Simulation summary

Q: What does r2SCAN give for orthorhombic La2Lu2SiGeO in Cmcm, #63?
A: The theoretical band gap is 0.0 eV.

Experimentally, unstrained Al2Se3 (wurtzite, P63mc) has a band gap of 3.1 eV (298 K).
Q: What does HSE06 give for orthorhombic Al2Se3 in Pna21, #33 (-1.6% uniaxial strain along [100])?
A: The theoretical band gap is 1.9 eV.

Experiment gives unstrained InN (zincblende, F-43m) a band gap of 0.61 eV (direct).
Task: estimate the r2SCAN result for zinc-blende InN (+6.75% shear strain between [110] and [001]).
Answer: theoretical band gap 0.0 eV

Task: estimate the HSE06 result for NiTiO3 in R32 (-4.5% biaxial strain in the (0001) plane) (remark: not the ground state).
Answer: theoretical band gap 2.8 eV

Task: estimate the HSE12s+SOC result for PdAl6 in P4/mmm.
Answer: theoretical band gap 0.0 eV

Task: estimate the PBEsol result for rhombohedral NaAg2AlCl6 in R3, #146.
Answer: theoretical band gap 2.6 eV

Task: estimate the RS-DDH result for Li2MgI4 in Cmmm.
Answer: theoretical band gap 5.1 eV

Q: What does LAK give for monoclinic Ti8C2N3 in C2/m, #12 (at 6 GPa)?
A: The theoretical band gap is 0.0 eV.

Task: estimate the M06-SX result for tetragonal Ta2Pt in I4/mmm, #139.
Answer: theoretical band gap 0.0 eV

Q: What does r²SCAN-L give for a 2D form of ordered GeS1.5Se0.5?
A: The theoretical band gap is 0.4 eV.

Q: What does DSH give for tetragonal Zr2N2O in I4/mmm, #139 (+1% biaxial strain in the (100) plane)?
A: The theoretical band gap is 3.4 eV.

Q: What does GW (G₀W₀@PBE) give for tetragonal V2RhPt in P4/mmm, #123?
A: The theoretical band gap is 0.0 eV.

Q: What does HSE06@PBE give for trigonal PbCdS2 in P3m1, #156 (at 1 GPa)?
A: The theoretical band gap is 1.8 eV.

Task: estimate the B3LYP result for monoclinic ScBi3Se4Te2 in Cm, #8.
Answer: theoretical band gap 1.4 eV

Task: estimate the HSE06 result for monoclinic Rb4CuAu3O8 in Cm, #8 (remark: doubtful: two programs disagree under PBEsol).
Answer: theoretical band gap 2.5 eV

Q: What does HSEsol give for trigonal In3AlSb3P in P3m1, #156?
A: The theoretical band gap is 0.0 eV.

Task: estimate the HSE06 result for monoclinic Sc5HfN6 in C2/m, #12 (-1% uniaxial strain along [100]).
Answer: theoretical band gap 0.0 eV

Q: What does HSE06@PBE give for monoclinic SnGe2SeTe2 in Cm, #8 (-1.5% uniaxial strain along [010])?
A: The theoretical band gap is 0.5 eV.

Task: estimate the HSE06 result for rhombohedral Be3CdHg3S7 in R3m, #160 (+0.5% uniaxial strain along [0001]).
Answer: theoretical band gap 1.2 eV

Task: estimate the HSE06 result for C3Si7 in Cm.
Answer: theoretical band gap 0.0 eV

Task: estimate the HSE06 result for Au2HgSiS2Se2 in Fmm2.
Answer: theoretical band gap 0.5 eV

Task: estimate the HSE06 result for monoclinic CrInTe4 in P2/m, #10 (on the lattice of CrAuTe4).
Answer: theoretical band gap 0.0 eV

Q: What does HSE06 give for Pd5NiGe4 in Pm (-0.75% uniaxial strain along [100])?
A: The theoretical band gap is 0.0 eV.

Q: What does r2SCAN give for orthorhombic WAs in Pnma, #62 (on the lattice of WP)?
A: The theoretical band gap is 0.0 eV.

Task: estimate the HSEsol+SOC result for CaSF in C2/m.
Answer: theoretical band gap 3.5 eV

Q: What does r2SCAN give for Nb3Mo3PbGe in R3 (+3% uniaxial strain along [0001])?
A: The theoretical band gap is 0.0 eV.

Q: What does mBEEF give for trigonal ordered W0.5Mo0.5O3 in P3m1, #156?
A: The theoretical band gap is 2.1 eV.

Task: estimate the HSE06 result for tetragonal InYPd5AsP in P4mm, #99.
Answer: theoretical band gap 0.0 eV

Q: What does LDA give for tetragonal Pd2Pt2Al in I4/mmm, #139 (+3% uniaxial strain along [100])?
A: The theoretical band gap is 0.0 eV.

Q: What does HSE06 give for orthorhombic Ru2In3Pb in Pmna, #53?
A: The theoretical band gap is 0.0 eV.

Task: estimate the LDA result for tetragonal ZrNiCuSi2 in I-4m2, #119.
Answer: theoretical band gap 0.0 eV

Q: What does HSE12s give for trigonal Cs3RbNa2BiAs in P3m1, #156?
A: The theoretical band gap is 0.5 eV.